Formula & Space group & System & Method & Lowest direct r2SCAN+G0W0 bandgap [eV] & Offset of the smallest direct gap above the band gap in G0W0 starting from r2SCAN [eV] \\
\hline
Sr$_{2}$Cd$_{3}$O$_{5}$ & R3m, rhombohedral & start: r²SCAN & G0W0@r²SCAN & 2.16 & 0.00 \\